{"compound": "CuGe₄SSe₄", "space_group": "R3m", "method": "PBEsol", "lowest optical phonon at the zone centre (negative if imaginary) [cm⁻¹]": 26.99}
{"compound": "YTeBr", "space_group": "Pmmn", "system": "+1% isotropic strain within the (001) plane", "method": "HSE06+D3", "longest distance from Y to its first shell of neighbours [Å]": 3.077, "strain normal to the (001) plane [%]": -0.503}
{"compound": "MgScNO", "space_group": "Pmma", "method": "PBEsol", "hole mass (harmonic mean over directions) [m_e]": 0.552, "shear modulus (Hill average) [GPa]": 62.12, "Young's modulus (Hill average) [GPa]": 162.7, "Poisson's ratio (Hill average)": 0.310, "longitudinal speed of sound in a polycrystal [km/s]": 8.186}
{"compound": "Cd₂MgSeTe₂", "space_group": "P3m1", "method": "PBEsol", "bulk modulus [GPa]": 42}